First-principles data

amorphous multicomponent oxide with In, Ga and Zn cations in a mole ratio of 2:3:1, Ga atom (bonded to 4 O; 3.97 Å from the defect) at an O vacancy (charge 0; the missing O was bonded to 2 In, 1 Ga and 1 Zn; nearest metals Ga at 1.6 Å, In at 1.7 Å, Zn at 2.1 Å, In at 2.5 Å and In at 3.5 Å); r²SCAN (remark: such values missed their lab check; a learned potential made the glass); quadrupole coupling C_Q of ⁷¹Ga 10.6 MHz; field-gradient asymmetry η 0.62
amorphous In-Ga-Zn oxide (In:Ga:Zn = 1:3:6), Ga atom (bonded to 4 O at 1.79 to 1.92 Å), defect-free, quenched sample 2; r²SCAN (remark: such values missed their lab check; a learned potential made the glass); quadrupole coupling C_Q of ⁷¹Ga -21.7 MHz; field-gradient asymmetry η 0.88
amorphous Ga2O3 (a-Ga2O3), Ga atom (bonded to 5 O; 3.75 Å from the defect) at interstitial H (charge +1; as a hydroxyl; nearest metals Ga at 2.4 Å, Ga at 2.5 Å, Ga at 2.7 Å, Ga at 3.1 Å and Ga at 3.3 Å); r²SCAN (remark: such values missed their lab check; a learned potential made the glass; includes a lasting rearrangement of the glass; the sign means little, as η is near 1); quadrupole coupling C_Q of ⁷¹Ga -17.3 MHz; field-gradient asymmetry η 0.96
amorphous multicomponent oxide with In, Ga and Zn cations in a mole ratio of 1:3:2, Ga atom (bonded to 4 O; 3.09 Å from the defect) at an O vacancy holding one H (charge -1; as H on metal; the missing O was bonded to 1 In, 1 Ga and 1 Zn; nearest metals Zn at 1.5 Å, Ga at 1.6 Å, In at 2.4 Å, Ga at 3.1 Å and Zn at 3.3 Å); r²SCAN (remark: such values missed their lab check; a learned potential made the glass; the structure isn't a minimum in HSE06; metals trap two of the electrons, and in HSE06 such forms are almost never as stable as charge +1); quadrupole coupling C_Q of ⁷¹Ga 15.8 MHz; field-gradient asymmetry η 0.61
a-InGaZnO4 (cooling rate 270 K/ps), Ga atom (bonded to 4 O; 3.81 Å from the defect) at an O vacancy holding one H (charge +1; as H on metal; the missing O was bonded to 2 In and 2 Ga; nearest metals Ga at 1.8 Å, In at 2.1 Å, Ga at 2.3 Å, In at 2.5 Å and In at 3.6 Å); LAK on r2SCAN geometries (remark: such values missed their lab check; a learned potential made the glass); quadrupole coupling C_Q of ⁷¹Ga 19.1 MHz
Ga-Zn-O in the amorphous phase (Ga:Zn at. ratio 2:1), Ga atom (bonded to 4 O; 2.17 Å from the defect) at an O vacancy (charge +2; the missing O was bonded to 3 Ga; nearest metals Ga at 2.2 Å, Ga at 2.2 Å, Ga at 2.8 Å, Ga at 3.3 Å and Zn at 3.4 Å); r²SCAN (remark: such values missed their lab check; a learned potential made the glass; includes a lasting rearrangement of the glass); quadrupole coupling C_Q of ⁷¹Ga -19.9 MHz; field-gradient asymmetry η 0.86
amorphous Ga-Zn oxide (Ga:Zn = 1:1), Ga atom (bonded to 4 O; 3.00 Å from the defect) at interstitial H (charge -1; as H on metal; nearest metals Zn at 1.6 Å, Zn at 1.9 Å, Ga at 2.2 Å, Ga at 3.0 Å and Ga at 3.1 Å); HSE06 on r2SCAN geometries (remark: such values missed their lab check; a learned potential made the glass; usually not the lowest form at this charge; the sign means little, as η is near 1); quadrupole coupling C_Q of ⁷¹Ga 13.7 MHz
amorphous In-Ga oxide (In:Ga = 1:5), Ga atom (bonded to 4 O; to 5 O without the defect; 2.34 Å from the defect) at an O vacancy holding two H (charge +2; as one H on metal and a hydroxyl; the missing O was bonded to 1 In and 3 Ga; nearest metals Ga at 1.9 Å, Ga at 2.2 Å, Ga at 2.3 Å, In at 2.5 Å and Ga at 3.6 Å); HSE06 on r2SCAN geometries (remark: such values missed their lab check; a learned potential made the glass; the sign means little, as η is near 1); quadrupole coupling C_Q of ⁷¹Ga 21.1 MHz
amorphous multicomponent oxide with In, Ga and Zn cations in a mole ratio of 3:2:1, Ga atom (bonded to 4 O; 2.88 Å from the defect) at an O vacancy holding two H (charge +2; as one H on metal and a hydroxyl; the missing O was bonded to 2 In and 1 Zn; nearest metals In at 1.9 Å, Zn at 2.3 Å, In at 2.6 Å, Ga at 2.9 Å and Ga at 3.3 Å); LAK on r2SCAN geometries (remark: such values missed their lab check; a learned potential made the glass); quadrupole coupling C_Q of ⁷¹Ga -14.3 MHz
Ga-Zn-O in the amorphous phase (Ga:Zn at. ratio 5:1), Ga atom (bonded to 5 O; 2.77 Å from the defect) at interstitial H (charge -1; as H on metal; nearest metals Ga at 1.6 Å, Ga at 2.5 Å, Ga at 2.8 Å, Ga at 3.0 Å and Ga at 3.3 Å); r²SCAN (remark: such values missed their lab check; a learned potential made the glass; usually not the lowest form at this charge; the sign means little, as η is near 1); quadrupole coupling C_Q of ⁷¹Ga -13.8 MHz; field-gradient asymmetry η 0.91
amorphous multicomponent oxide with In, Ga and Zn cations in a mole ratio of 3:1:2, Ga atom (bonded to 4 O at 1.84 to 1.91 Å), no defects, quench #2; HSE06 on r2SCAN geometries (remark: such values missed their lab check; a learned potential made the glass); quadrupole coupling C_Q of ⁷¹Ga 29.1 MHz
In-Ga-O in the amorphous phase (In:Ga at. ratio 3:1), Ga atom (with a share of the trapped electrons; neighbours O at 1.86, 1.87 and 1.99 Å; nearest metal In at 2.79 Å; 1.6 Å from the defect) at an O vacancy (charge 0; the missing O was bonded to 3 In and 1 Ga; nearest metals Ga at 1.6 Å, In at 1.9 Å, In at 2.4 Å, In at 2.5 Å and In at 3.7 Å); HSE06 on r2SCAN geometries (remark: such values missed their lab check; a learned potential made the glass); quadrupole coupling C_Q of ⁷¹Ga 20.8 MHz; field-gradient asymmetry η 0.64
In-Ga-O in the amorphous phase (In:Ga at. ratio 1:2), Ga atom (bonded to 4 O; 3.98 Å from the defect) at an O vacancy (charge 0; the missing O was bonded to 4 Ga; nearest metals Ga at 1.8 Å, Ga at 2.1 Å, Ga at 2.3 Å, Ga at 2.3 Å and Ga at 3.2 Å); LAK on r2SCAN geometries (remark: such values missed their lab check; a learned potential made the glass); quadrupole coupling C_Q of ⁷¹Ga -12.2 MHz
amorphous multicomponent oxide with In, Ga and Zn cations in a mole ratio of 1:2:1, Ga atom (bonded to 4 O; 3.21 Å from the defect) at interstitial H (charge -1; as H on metal; nearest metals Ga at 1.6 Å, Zn at 2.1 Å, Ga at 2.7 Å, Ga at 3.1 Å and Ga at 3.2 Å); r²SCAN (remark: such values missed their lab check; a learned potential made the glass; usually not the lowest form at this charge; includes a lasting rearrangement of the glass); quadrupole coupling C_Q of ⁷¹Ga -8.2 MHz; field-gradient asymmetry η 0.74